When a surface O atom (bonded to Hf, and to Ge of the adsorbate; accepting an H bond from O; level with the adsorbate-free surface's top heavy atom) beside reacted GeCl4 (split into Cl3Ge (on O) and Cl (on Hf)) on amorphous HfO₂ bearing 6.7 OH groups per square nanometer (at a coverage of 0.84/nm²) is calculated with PBEsol ΔSCF on r2SCAN+rVV10 geometries (remark: its lab check passed, but had no case like this; one small patch, and a learned potential made the glass; other products may be lower), the BE(O 1s) relative to E_vac of the surface prior to adsorption (single-line experimental calibration) is 535.89 eV and the ΔBE(O 1s) vs. the substrate peak is 1.38 eV.
When a Ge atom (bonded to 3 Ge at 2.47 to 2.59 Å; 0.0 Å from the defect's centre; 0.9 Å into the Ge from the interface) at a Ge dangling bond (backed by three Ge) (charge 0; spin moment 1 μB; 0.9 Å into the Ge from the interface) in a stack of nitrogen-containing GeO₂ on the (001) surface of germanium is calculated with HSE06 (remark: one small model of the interface), the ground-state IAO charge of Ge is 0.06 e.
When a Zn atom (bonded to 4 O; to 5 O without the defect; 2.36 Å from the defect) at an O vacancy (charge 0; the missing O was bonded to 1 Ga and 3 Zn; nearest metals Ga at 1.6 Å, Zn at 1.6 Å, Zn at 2.1 Å, Zn at 2.4 Å and Ga at 3.4 Å) in amorphous In-Ga-Zn oxide (In:Ga:Zn = 1:3:6) is calculated with HSE06 on r2SCAN geometries (remark: such values missed their lab check; a learned potential made the glass), the ⁶⁷Zn C_Q is 39.8 MHz.
When arsenic in an interstitial position in InP (neutral charge state, 1 unpaired electron, defect concentration 1 × 10²⁰ cm⁻³) is calculated with r2SCAN + T-matrix and Boltzmann transport (remark: this method missed its lab check; leaves out scattering by the defect's spin or reorientation; its structure depends on the supercell's size), the κ_lat(200 K) is 21.5 W m⁻¹ K⁻¹, the κ_lat(400 K) is 13.2 W m⁻¹ K⁻¹ and the κ_lat(600 K) is 9.65 W m⁻¹ K⁻¹.
We ran r2SCAN ΔSCF on r2SCAN+rVV10 geometries on a surface C atom (bonded to 3 C, and to O of the adsorbate; 0.1 Å above the adsorbate-free surface's top heavy atom) beside reacted acetylacetone (enol) (split into C5H7O2 (on C) and H (on C)) on clean, symmetrically dimerized (2×1) diamond(100) surface (at a coverage of 0.99/nm²) (remark: other products may be lower) and found that its BE(C 1s) relative to E_vac of the surface prior to adsorption (single-line experimental calibration) is 291.80 eV, its ΔBE(C 1s) vs. the substrate peak is 0.85 eV, its C 1s CLS in the initial-state approximation, relative to the substrate peak is 0.78 eV and its final-state (screening) contribution to the C 1s binding energy shift from the substrate line is 0.07 eV.
When a surface Ti atom (bonded to 5 N, and to N of the adsorbate; 0.1 Å below the adsorbate-free surface's top heavy atom) beside intact adsorbed MeNH2 on bare, unpassivated (100) TiN (at a coverage of 0.86/nm²) is calculated with r2SCAN on r2SCAN+rVV10 geometries, the ground-state Bader charge of Ti is 1.87 e and the Ti Bader charge (core-hole state, incl. hole charge) is 1.49 e.
When the reaction Zr* + 4 F* + CF3COOH(g) → ZrF3(CF3COO)(g) + HF(g) at the added Zr atom (originally bonded to 6 F) on β-ZrF₄(100) with one ZrF₄ adunit (1.54 nm^2 surface supercell) is calculated with RPBE//r2SCAN+rVV10 (remark: r2SCAN+rVV10 missed its lab check on which materials etch), the overall reaction energy, normalized per atom removed is 0.26 eV.
When a substitutional cadmium impurity at the indium site in InAl₃P₄ [P-43m] (ordered alloy, under the most favorable growth conditions for the defect, Δμ_Cd = -0.07 eV and Δμ_In = -0.49 eV relative to the elemental phases) is calculated with r2SCAN with HSE06 band edges (remark: not checked against measurements), the defect formation energy ΔH_D,q (q = 0, E_F = E_V) is 1.37 eV, the defect formation energy ΔH_D,q (q = -1, E_F = E_V) is 1.61 eV and the formation energy for E_F in the middle of the band gap is 0.41 eV.
When the NH₃-promoted aqueous hydrolysis of the Si-Si bond of Si(SiH₃)₃-SiH₃ (Si cluster model) (3 additional explicit water molecules, 1 M etchant, associative mechanism) is calculated with B3LYP-D4/C-PCM (remark: this method missed its lab check), the rise in G at 25 °C evaluated between the same two points as the ωB97M-V barrier is 123.5 kJ mol⁻¹.
When W substituting for Ru at the coincidence interface of RuAl(110) with N-terminated TiN(111) (one solute atom per 1.64 nm², matched at 13:21 surface cells, rotated by 11.3°, TiN strained by 1.7% and -1.2%) is calculated with RPBE (remark: not checked against measurements; an idealized interface, with no sites tried inside the TiN), the lowest segregation energy, referenced to a substitutional site in bulk RuAl (negative values favour segregation) is -1.27 eV.
When a substitutional antimony impurity at the cadmium site in CdTe is calculated with HSE06 (remark: a charge may not be stable; spin-orbit coupling matters here, and is left out), the E(+2/+1) - E_VBM is 0.05 eV and the E_CBM - E(+2/+1) is 1.53 eV.
We ran r2SCAN on r2SCAN+rVV10 geometries on reacted Cl2 (split into Cl (on N) and Cl (on Ga)) on bare, unpassivated (10-10) GaN (at a coverage of 1.01/nm²) (remark: other products may be lower) and found that its change in the vacuum energy level from the adsorbate-free to the adsorbate-covered surface is 0.54 eV.
We ran r2SCAN+rVV10 on rev-vdW-DF2 geometries on an ordered monolayer of the carboxylic acid C19H38O2 (R-COOH → RCOO* + ½ H2, R = octadecyl) on pristine (110) face of RuAl (molecules packed at 5.32 per nm², 2 to a cell) (remark: not checked against measurements; r2SCAN+rVV10's magnetism here may be an artefact) and found that its reaction energy per molecule relative to the uncoated surface and gas-phase molecules (negative = favorable) is -2.93 eV and its work function of the bare surface is 4.81 eV.
We ran PBEsol on HSE06 geometries on Fe on Al's site in wurtzite AlN [P63mc] (charge +1, spin 2, about C3v symmetry, nucleus: Al with 4 N at 1.87 to 1.95 Å, 3.12 Å from the atom with the most spin, mean of 3 alike) and found that its ²⁷Al nuclear quadrupole coupling constant (NQCC) is 6.01 MHz and its site spin magnetisation (Voronoi-cell integration) is 0.011 electrons.
We ran r2SCAN+rVV10 on the reaction Sn-O + NH3 → Sn-NH2 + H-O of one molecule with one Sn-O bond in amorphous SnO2 (at one 2.06 Å bond picked as typical, with the attacked Sn bonded to 5 O, and the leaving O to 3 Sn at angles of 119° and 131° to the bond, before the molecule comes) (remark: a learned potential made the glass) and found that its net atomic charge on the attacked Sn (Bader) is 2.54 e and its Bader charge q(O) of the leaving atom is -1.30 e.
We ran rev-vdW-DF2 on Ir(CH₂CHCH₂)(CO)₃ on Ir(111) with 7.4 preadsorbed O atoms per nm² (cell cross-section 1.61 nm^2) (remark: this method missed its lab check on clean surfaces; a ligand is bound by another atom than usual; an adsorbed state may be short-lived; a bond is so stretched that an adsorbate may be little more than its pieces; it may split as it lands) and found that its shift in adsorption energy vs. the clean surface (positive if weaker) is 1.34 eV.
When a surface O atom (bonded to H and Ta, and to Al of the adsorbate; 1.0 Å below the adsorbate-free surface's top heavy atom) beside the adsorbed product of the step O-H* + AlMe2(OiPr) → O-AlMe(OiPr)* + CH4 on amorphous Ta₂O₅ bearing 4.7 OH groups per square nanometer (at a coverage of 0.79/nm²) is calculated with HSE06 ΔSCF on r2SCAN+rVV10 geometries (remark: its lab check passed, but had no case like this; one small patch, and a learned potential made the glass; the surface is metastable, as it has a lower form; the product may have lower forms), the BE(O 1s) relative to E_vac of the surface prior to adsorption (single-line experimental calibration) is 537.00 eV and the ΔBE(O 1s) vs. the substrate peak is 1.68 eV.
We ran RPBE on r2SCAN geometries on B substituted at the Ti position in non-crystalline Ti₄₇N₃₃O₂₀ (site-averaged) (remark: not checked against measurements; a learned potential made the glass) and found that its substitutional energy with respect to bulk boron and bulk titanium is 2.58 eV.
We ran HSE06 ΔSCF on r2SCAN+rVV10 geometries on a Cl atom (in Cl4Si2; bonded to Si, and to Cu of the surface) of reacted Si2Cl6 (split into Cl4Si2 (on Cu and O) and 2 × Cl (on Cu)) on bare, unpassivated (111) Cu₂O (at a coverage of 0.81/nm²) (remark: not checked against measurements; another termination may be more stable; the surface is metastable, as it has a lower form; other products may be lower) and found that its Cl 2p3/2 BE shift (reference: Cl attached to Si in Si₂Cl₆ vapor) is -1.38 eV.
When a shorted capacitor of polar (Pca21) ZrO2 (001) between CoAl(110) electrodes (8 cation planes thick, CsCl-type CoAl strained to fit the film, abrupt single-domain model, polarization counted from cubic fluorite, polarized from bottom to top, with one O moved from the film's outermost layer into the electrode at the top interface, one per 80 Å², neutral cell, planes counted from the interface that the polarization points away from) is calculated with r2SCAN+rVV10 (remark: not checked against measurements; the electrode is strained by up to 6.5%), the band shift due to the defect at cation plane 1, relative to E_F is -0.05 eV, the band shift due to the defect at cation plane 2, relative to E_F is -0.08 eV, the band shift due to the defect at cation plane 3, relative to E_F is -0.11 eV, the band shift due to the defect at cation plane 4, relative to E_F is -0.14 eV, the band shift due to the defect at cation plane 5, relative to E_F is -0.18 eV and the band shift due to the defect at cation plane 6, relative to E_F is -0.24 eV.
When the gas-phase protolysis SiHCl3 + CH3C(O)OH → SiHCl2OC(CH3)(O) + HCl is calculated with PW6B95-D3(BJ)//ωB97X-D3(BJ), the enthalpy of reaction at 298 K is 1.1 kJ mol⁻¹.
When the recoil ejection of GeF from the surface of initially bare Ge(100), with buckled dimers (p(2×2)), then modified (added HF: 3.1 per nm²) (kick along the outward normal to the group GeF as a whole, which has 3 Ge-Ge bonds to the surface and whose Ge lies 1.66 Å below the highest atom, 1.28 nm² cell at 0 K, one trajectory after a recoil of 6.811 eV) is calculated with r2SCAN molecular dynamics, the kinetic energy of the GeF centre-of-mass motion normal to the surface after 14.8 fs is 5.93 eV, the kinetic energy of the GeF centre-of-mass motion normal to the surface after 29.8 fs is 4.33 eV, the kinetic energy of the GeF centre-of-mass motion normal to the surface after 46.3 fs is 3.26 eV, the kinetic energy of the GeF centre-of-mass motion normal to the surface after 67.3 fs is 2.60 eV, the kinetic energy of the GeF centre-of-mass motion normal to the surface after 89.8 fs is 2.09 eV and the kinetic energy of the GeF centre-of-mass motion normal to the surface after 115.3 fs is 1.60 eV.
When layered hexagonal (held flat) Al0.75Sc0.25N with Mg on 8.33% of the cation sites and Hf on 8.33% of the cation sites (stress-free, one quasi-random Al28Sc12Hf4Mg4N48 cell) is calculated with r2SCAN+rVV10 (remark: not checked against measurements), the relative energy with respect to the wurtzite phase is 47.2 meV per formula unit.
When N_O + H near the interface of amorphous Al₂O₃ on amorphous InGaZnO₄ (within non-crystalline InGaZnO₄, 6.6 Å from interface no. 2) is calculated with HISS (remark: one site in one model; includes a wider rearrangement of the stack; its depth differs with its charge; not checked against measurements), the energy required to remove the H atom to a free neutral atom at fixed defect charge +1 is 4.26 eV.